Calculated properties

Compound & Symmetry & System & Theory & Remark & Result \\
\hline
monoclinic As2Se3 & P21/c & interstitial Na & HSE06 & this charge state isn't settled & distance from the Na atom to its nearest neighbour, As (charge -1) 2.76 Å \\
Si in place of Hf at the 180° domain wall on (110) in polar orthorhombic (Pca21) Hf0.5Zr0.5O2 & - & with the tetragonal pattern reversed and the polar layers in register, cations ordered in planes that alternate along c, charge 0, defect at (0.5, 0.5, 0) of the non-polar parent's cell, one defect per 74 Å² of wall, wall moving with oxygen crossing the cation plane & LDA on r2SCAN+rVV10 geometries & not checked against measurements; depends on the cell's width & barrier for the same area of wall without the defect 0.257 eV \\
a Si dangling bond (backed by two Si and one Ge) near the interface of HfO2/SiO2 on Si0.5Ge0.5(001) strained to Si & - & 0.6 Å into the Si0.5Ge0.5 from interface 4, the lower (001) face of Si0.5Ge0.5 against SiO2, total charge 0, reaction: Si• + H2 → Si-H + H & RPBE & one path at one site in one model; the released atom ends up bonded, not free; the same calculation in HSE06 missed its lab check & energy of the initial state relative to the neutral dangling bond alone and H2 in the gas 0.62 eV; energy of the transition state relative to the neutral dangling bond alone and H2 in the gas 1.69 eV; reaction energy from separated reactants to separated products 1.52 eV \\
gaseous SiCl2(OtBu)⁺ & - & singlet, cation of: (tert-butoxo)dichlorosilicon & ωB97X-D3(BJ) & - & zero-point energy 3.579 eV \\
calcium and hafnium co-doped zinc blende AlN, 4.17 at.% Ca and 4.17 at.% Hf on the cation sublattice & - & zero external stress, random alloy modelled by one Al$_{44}$Ca$_2$Hf$_2$N$_{48}$ SQS & r2SCAN+rVV10 & the same calculation in HSE06 missed its lab check & computed band gap (counting any defect levels) 2.49 eV \\
Mo(110) (clean surface) & - & reaction Mo(CO)6 → Mo(CO)5* + CO* at a full inhibitor layer of aniline (bound by aniline → C6H6N* + ½ H2; 2.6 per nm²), A = 1.54 nm² per cell & r2SCAN+rVV10 & - & reacting Mo-C distance at the transition state (shorter of two) 2.18 Å; reacting Mo-C distance at the transition state (longer of two) 3.17 Å \\
the gas-phase reaction IrCp(CO)(py) → IrCp(CO) + pyridine & - & py: pyridine & a collision-limit estimate on ωB97M(2)//PBE0-D3(BJ) & not checked against measurements; a ground state's spin is unsure & log10 of an upper bound on the high-pressure rate constant in s⁻¹ (200 °C) -2.1; log10 of an upper bound on the high-pressure rate constant in s⁻¹ (300 °C) 1.7; log10 of an upper bound on the high-pressure rate constant in s⁻¹ (400 °C) 4.3 \\
an adatom of S on free-standing monolayer SnS (puckered) & - & - & r2SCAN+rVV10 & such values missed their lab check & transition level above valence band (0/-2) 1.52 eV; transition level below conduction band (0/-2) 0.35 eV; transition level relative to the vacuum level (0/-2) -3.43 eV \\